hfac* + NH3* → Hhfac* + NH2* on Ir(100) (Hhfac: hexafluoroacetylacetone (enol), hfac: hexafluoroacetylacetonate) was studied in optB88-vdW//rev-vdW-DF2 (remark: not checked against measurements), where its energy of reaction with all species adsorbed separately equals -0.17 eV.